[r²SCAN] MnCoAs6 (C2/m): cell volume per atom = 18.4 Å3/atom
[r²SCAN+rVV10] Cs2LiCaI5 (Cmc21): cell volume per atom = 43.5 Å3/atom
[r²SCAN] TiWCu (P4/nmm): cell volume per atom = 14.6 Å3/atom
[r²SCAN] Na4Au2BiP (Amm2): cell volume per atom = 24.1 Å3/atom
[r²SCAN+rVV10] InSnSbSe (R3m): cell volume per atom = 31.6 Å3/atom
[r²SCAN] MoRu6Al5 (Immm): cell volume per atom = 13.5 Å3/atom
[r²SCAN] Li2AgUSe4 (P2/m): cell volume per atom = 22.1 Å3/atom
[r²SCAN+U] Li2CeCoF8 (Cmmm): cell volume per atom = 12.4 Å3/atom
[r²SCAN] Sc6In2C (Fm-3m): cell volume per atom = 20.8 Å3/atom
[r²SCAN] Ba4Sr5Zn2 (P2/m): cell volume per atom = 52.1 Å3/atom
[r²SCAN+rVV10] BaZn2Sb2 (Pnma): cell volume per atom = 27.4 Å3/atom
[r²SCAN+U] MgCoMnF6 (P-31c): cell volume per atom = 11.8 Å3/atom